Calculated properties

tetragonal strontium stannate (space group I4/mcm), -1.5% biaxial strain in the (001) plane by N12 -> strain energy 5.755 meV/atom, mean in-plane normal stress in the tension-positive convention -4.435 GPa
MgCdHg2Se4 (space group P4mm) by BEEF-vdW -> V/N 24.4 Å^3/atom
Ba2YZrO6 (space group C2/m), +0.75% biaxial strain in the (010) plane by MACE-MPA-0 (machine-learned potential) -> V/N 16.6 Å^3/atom
MnPd2In (space group I4/mmm) by v2-sregTM -> net magnetization 1.05 μ_B/atom
In3Al3N2As4 (space group P3m1) by optB88-vdW -> formation energy from the elements -0.19 eV/atom
CsPbBr3 (space group P4/mbm), -3% uniaxial strain along [001] by optB86b-vdW -> CBM effective mass 0.28 m0
GaB4As3PSb (space group P1), at 12 GPa by DFT-PBEsol -> theoretical band gap Eg 0.71 eV
NbSSe (space group P3m1) by r²SCAN+D3(BJ) -> formation energy from the elements -1.12 eV/atom